DFT-HSE06 predicts that Gaᵢ in zinc-blende InP (#216) (at the lowest point of the migration energy curve) (remark: the same calculation in r2SCAN missed its lab check) has a principal value of the isotropic elastic dipole tensor, P, for q = +3 and EF = E_VBM (positive = expansive) of 11.3 eV.